c-[C(CH₂CH₃)CH₂CH₂CH₂CH] adsorbed on NiSi₂(111) with Si termination / detailed balance with unit sticking on r²SCAN+rVV10//rev-vdW-DF2 (remark: the same calculation in rev-vdW-DF2 missed its lab check on binding energies) / common logarithm of the desorption rate coefficient k_des in s⁻¹ at 200 °C 6.2 / common logarithm of the desorption rate coefficient k_des in s⁻¹ at 300 °C 8.4 / common logarithm of the desorption rate coefficient k_des in s⁻¹ at 400 °C 9.9
3-atom cobalt cluster on the (111) surface of rhodium, lowest form found, unreacted with the surface / RPBE (remark: the same calculation in r2SCAN+rVV10 missed its lab check) / binding energy per atom relative to isolated adatoms (positive = bound) 0.41 eV / detachment energy of one atom to an isolated adatom 0.88 eV / formation energy per metal atom (reference: bulk metal) 0.75 eV / cluster binding energy per atom with respect to atoms in vacuum (> 0 if bound) 3.60 eV
lone Ru ad-atom on Au(100) / transition-state theory on r²SCAN+rVV10 (remark: this method missed its lab check on barriers; the adatom is metastable, as it's lower once it enters or rearranges the surface) / Γ_hop per path in the easiest direction at 25 °C 2e-07 s⁻¹ / Γ_hop per path in the easiest direction at 100 °C 0.0015 s⁻¹ / Γ_hop per path in the easiest direction at 250 °C 42 s⁻¹ / Γ_hop per path in the easiest direction at 400 °C 12000 s⁻¹
2H-MoSe2 (space group P63/mmc), Mg on Mo's site / HSE06 / Mg–Se nearest-neighbour bond length for charge 0 2.60 Å / displacement of Mg from the lattice site in charge state 0 0.02 Å / Mg–Se nearest-neighbour bond length for charge -1 2.60 Å / displacement of Mg from the lattice site in charge state -1 0.03 Å / Mg–Se nearest-neighbour bond length for charge -2 2.60 Å / displacement of Mg from the lattice site in charge state -2 0.04 Å
dissociation of Al(CH₃CH(CH₂)CH₃)Cl₂* into AlCl₂* and CH₃CH(CH₂)CH₃* on Al-terminated Al₃Ti(110) / r²SCAN+rVV10//rev-vdW-DF2 (remark: the same calculation in rev-vdW-DF2 missed its lab check; the saddle has no imaginary mode on a rigid slab) / intrinsic activation energy of the surface step, from the adsorbed reactant 0.44 eV / transition-state energy referenced to the vapor-phase reactant -1.55 eV
reaction Ru(cyclo[CH2CHCHCHCHCH])* → Ru* + cyclo[CH2CHCHCHCHCH]* on Ru/Si-terminated CsCl-type RuSi(110) / optB88-vdW//rev-vdW-DF2 (remark: this method puts whole depositions too far uphill) / ΔE_r (each adsorbed species calculated separately) 1.13 eV
amorphous InGaZnO₄ cooled from the melt at 3 K/ps, O atom (bonded to 3 Ga and 1 Zn; 3.00 Å from the defect) at an O vacancy holding two H (charge 0; as two H on metals; the missing O was bonded to 2 In and 1 Ga; nearest metals Ga at 1.9 Å, In at 2.0 Å, In at 2.5 Å, Zn at 3.1 Å and Ga at 3.4 Å) / r2SCAN (remark: such values missed their lab check; a learned potential made the glass) / oxygen-17 quadrupolar coupling C_Q 2.97 MHz / electric field gradient asymmetry parameter 0.83
Ga₂O₃ in the amorphous state, Ga atom (bonded to 5 O; 3.74 Å from the defect) at interstitial H (charge -1; as H on metal; nearest metals Ga at 1.6 Å, Ga at 2.2 Å, Ga at 2.5 Å, Ga at 2.6 Å and Ga at 3.2 Å) / HSE06 on r²SCAN geometries (remark: such values missed their lab check; a learned potential made the glass; usually not the lowest form at this charge; includes a lasting rearrangement of the glass) / C_Q(⁷¹Ga) -18.1 MHz
Ge-I, F interstitial (Fᵢ), charge -1, no free-carrier scattering / PBEsol (partly with r²SCAN force constants) + T-matrix and Boltzmann transport (remark: the same calculation in r2SCAN missed its lab check on dopants that give free carriers; the host's gap nearly or wholly closes in this functional) / lattice heat conductivity for 1 × 10¹⁷ defects per cubic centimetre at 300 K 49.9 W/(m·K) / k_L (300 K, defect conc. 1e18 cm⁻³) 49.7 W/(m·K) / κ_L at 300 K with 1 × 10¹⁹ defects/cm³ 48.2 W/(m·K) / lattice thermal conductivity (LTC) with 1 × 10^20 defects/cm^3 at T = 300 K 41.0 W/(m·K) / phonon thermal conductivity at 300 K and a defect density of 1 × 10²¹ cm⁻³ 26.3 W/(m·K)
graphite(0001), one impact of a neutral 5 eV Ar atom, incident at 60° from the normal, on a line that passes 1.38 Å from C at the top and 1.31 Å from C at the top, slab at 0 K, depths below the host's highest atom, negative above it / r²SCAN molecular dynamics (remark: the total energy wasn't well conserved; one trajectory, not a mean) / projectile kinetic energy at 88.4 fs 3.62 eV / projectile kinetic energy at 119.6 fs 3.78 eV / projectile kinetic energy at 135.2 fs 3.82 eV / projectile kinetic energy at 150.7 fs 3.84 eV / projectile kinetic energy at 181.9 fs 3.84 eV
prereaction complex for the insertion SiCl(CH₃)₃(g) + SiH₂(g) → CH₃SiH₂SiCl(CH₃)CH₃(g), singlet / PBE0-D3(BJ)//ωB97X-D3(BJ) (remark: not checked against measurements) / 298 K enthalpy referenced to the isolated reactants -56.6 kJ mol⁻¹
dissociative ionization of gaseous GaF₃(CO) to GaF₃⁺ + CO + 2e⁻ by electron impact / PBE0-D3(BJ)//ωB97X-D3(BJ) (remark: not checked against measurements) / thermochemical threshold at 0 K 14.18 eV
Ta on Mo's site in free-standing monolayer MoSSe (Janus 2H) / HSE06 (remark: such values missed their lab check) / trap level E_t − E_v (0/+) -0.14 eV / trap depth E_c − E_t (0/+) 2.25 eV / absolute (+1/0) transition level (vacuum level = 0) -6.21 eV / trap level E_t − E_v (-/0) 0.66 eV / trap depth E_c − E_t (-/0) 1.44 eV / absolute (0/-1) transition level (vacuum level = 0) -5.40 eV
dissociation of adsorbed Si₃H₈ into adsorbed SiH₃SiH₂ and SiH₃ on Si-terminated TaSi₂(101̄2) with 9.2 preadsorbed Cl atoms per nm², 1.53 nm² cell / rev-vdW-DF2 (remark: not checked against measurements; the surface itself rearranges; it may split as it lands; the layer rearranges into a higher form than its reference, and a lower one may exist; may include a further rebuilding of the surface; the layer is metastable) / ΔE_r (each adsorbed species calculated separately) 1.38 eV
quartz (SiO₂) (space group P3₂21), Au-for-Si substitution (Au_Si), charge -1 / r2SCAN (remark: such values missed their lab check) / initial-state chemical shift of the oxygen 1s binding energy, referenced to the perfect lattice, for the atom with the higher value of 2 distinct kinds lying 3.1 Å from the centre of the defect -0.73 eV / O 1s E_B(defective) − E_B(pristine) in the initial-state picture for an atom 3.3 Å from the defect centre -1.08 eV / initial-state O 1s core-level binding-energy shift relative to the perfect crystal (single atom 3.9 Å from the defect center, lower value of the 2 inequivalent sites at that distance) -0.66 eV / initial-state chemical shift of the oxygen 1s binding energy, referenced to the perfect lattice, for the atom with the higher value of 2 distinct kinds lying 3.9 Å from the centre of the defect -0.54 eV
TiSi₂ (space group Fddd), freestanding 0.5-nm-thick (111)-oriented thin film, with a the shortest axis and c the longest, 8 atomic layers, both faces Si-terminated and cut 0.28 Å above the next Si layer, 300 K, current along [10-1] / r2SCAN (remark: not checked against measurements; partly reconstructed from the ideal cut) / Sharvin conductance per unit width with E_F shifted by -0.2 eV 3.35 G₀/nm / Sharvin conductance per unit width with E_F shifted by -0.1 eV 3.33 G₀/nm / Sharvin conductance per unit width with E_F shifted by +0.1 eV 3.07 G₀/nm / Sharvin conductance per unit width with E_F shifted by +0.2 eV 2.83 G₀/nm
polar orthorhombic HfO₂ (space group Pca2₁), P-for-Hf substitution (P_Hf) / DD-RSH-CAM / P–O nearest-neighbour bond length for charge +1 1.53 Å / displacement of P from the lattice site in charge state +1 0.78 Å / P–O nearest-neighbour bond length for charge -1 1.62 Å / displacement of P from the lattice site in charge state -1 0.61 Å
amorphous Al₂O₃ layer on the SnO(001) substrate, mean line of the regular O atoms inside the amorphous Al2O3 in a stack / PBEsol ΔSCF on HSE06+D3(BJ) geometries (remark: one small model of the interface; includes this model's interface dipole) / O 1s core-level binding energy with respect to the valence band maximum of SnO, calibrated against one experimental line 531.95 eV
gaseous HfFCl, name: chlorofluorohafnium / ωB97M-V//ωB97X-D3(BJ) / E_el(S = 1) − E_el(S = 0) 0.60 eV
aqueous conversion of [Cu(C2H3O2)(H2O)] (linear, singlet, ligand bound by 1 carboxyl O) to [Cu(C2H3O2)(H2O)2] (T-shaped, singlet, ligand bound by 1 carboxyl O), balanced by liquid water; ligand, in any protonation state: acetate / ωB97M-V/SMD//B3LYP-D4 with 12 explicit outer waters and a learned potential's vibrations (remark: not checked against measurements; unsure by about 10 kJ/mol) / ΔG⦵ at 25 °C 5.0 kJ mol⁻¹
Al (space group Fm3̄m) / PBEsol / lattice parameter a 4.0147 Å [expt.: a = 4.04 Å (fcc, 298 K)]
gaseous Si(OMe)(OEt), name: ethoxo(methoxo)silicon / B2GP-PLYP-D3(BJ)//ωB97X-D3(BJ) (remark: not checked against measurements; more diffuse functions might bind the anion more; the ion is at best metastable) / adiabatic electron affinity -0.27 eV / anion vertical detachment energy 0.07 eV
amorphous Ta₂O₅ film surface with an areal OH density of 4.7/nm², H2O adsorbed on a full inhibitor layer of aniline (bound by aniline + OH* → C6H6N* + H2O; 3.9 per nm²), 1.27 nm² cell / r²SCAN+rVV10 (remark: this method missed its lab check on layers' densities and losses; one patch of a glass that a learned potential made; the slab has a lower form) / adsorption energy of the intact molecule, negative when bound -0.92 eV
an O vacancy near the interface of Al2O3 on Ga-terminated GaAs(001), 2.5 Å into the amorphous Al2O3 from interface 1, the upper cation-terminated (001) face of GaAs against Al2O3, total charge +1, reaction: H in the O vacancy → the vacancy + H on a nearby anion / r2SCAN (remark: one path at one site in one model; may include a change elsewhere in the stack; only H's modes are counted; not checked against measurements) / zero-point energy of the transition state minus that of the reactant state, with hydrogen -0.076 eV / zero-point energy correction to the forward activation energy, with deuterium -0.054 eV / zero-point energy correction to the reverse barrier for hydrogen -0.123 eV / ΔZPE‡_rev (D) -0.087 eV / zero-point energy correction to the reaction energy, with hydrogen 0.047 eV / reaction-energy shift from zero-point motion for ²H 0.033 eV